DFT results

LaGe in Cmcm, (041) surface by r2SCAN meta-GGA → surface formation energy 0.88 J m⁻²
Li2Pt in P6/mmm, no. 191, (21-30)-oriented surface by r2SCAN meta-GGA → surface formation energy 0.89 J m⁻²
PdAl2 in Fm-3m, no. 225, (111)-oriented surface by r2SCAN meta-GGA → surface formation energy 1.25 J m⁻²
La2Rh2Sn in C2/c, (11-3) surface by r2SCAN meta-GGA → surface formation energy 0.97 J m⁻²
FeAl6 in Cmcm, no. 63, (111)-oriented surface, no spin by r2SCAN meta-GGA → surface formation energy 1.18 J m⁻²
sulvanite Cu3VS4, (100)-oriented surface by r2SCAN meta-GGA → surface formation energy 0.57 J m⁻²
TcP3 in Pnma, no. 62, (111)-oriented surface by r2SCAN meta-GGA → surface formation energy 1.42 J m⁻²
C6F8 in P21/c, (102) surface by r2SCAN+D4 → surface formation energy 0.09 J m⁻²
K2Ag2SnSe4 in P2/c, no. 13, (010)-oriented surface by r2SCAN+rVV10 → surface formation energy 0.41 J m⁻²
HgZn2SeS2 in Cmc2_1, no. 36, (110)-oriented surface by r2SCAN+rVV10 → surface formation energy 0.45 J m⁻²
Ho3O4Cl in Cmcm, no. 63, (001)-oriented surface by r2SCAN+rVV10 → surface formation energy 1.11 J m⁻²
Mn3Pd5 in Cmmm, (010) surface by r2SCAN meta-GGA → surface formation energy 1.68 J m⁻²
LiSi2P3 in Cc, (13-3) surface by r2SCAN meta-GGA → surface formation energy 0.85 J m⁻²
CaPt2B in P6222, (11-20) surface by r2SCAN meta-GGA → surface formation energy 1.35 J m⁻²
Co4GaGe3 in R3, no. 146, (11-23)-oriented surface by r2SCAN meta-GGA → surface formation energy 1.59 J m⁻²
NaReO4 in I4_1/a, no. 88, (213)-oriented surface by r2SCAN meta-GGA → surface formation energy 0.24 J m⁻²
TiV5 in C2/m, no. 12, (010)-oriented surface by r2SCAN meta-GGA → surface formation energy 2.28 J m⁻²
SmMoFe11 in Imm2, no. 44, (110)-oriented surface by r2SCAN meta-GGA → surface formation energy 2.22 J m⁻²
FeSbO4 in Cmmm, no. 65, (010)-oriented surface by r2SCAN meta-GGA → surface formation energy 0.60 J m⁻²
arsenopyrite (FeAsS), (11-1)-oriented surface, no spin by r2SCAN meta-GGA → surface formation energy 1.54 J m⁻²
NbFeB in P-62m, no. 189, (11-21)-oriented surface by r2SCAN meta-GGA → surface formation energy 3.06 J m⁻²
ZnGaAsS in R3m, no. 160, (01-18)-oriented surface by r2SCAN+rVV10 → surface formation energy 0.75 J m⁻²
HfTiRu2 in P4/mmm, no. 123, (103)-oriented surface by r2SCAN meta-GGA → surface formation energy 2.82 J m⁻²
ScAsTe in Pnma, (210) surface by r2SCAN meta-GGA → surface formation energy 0.68 J m⁻²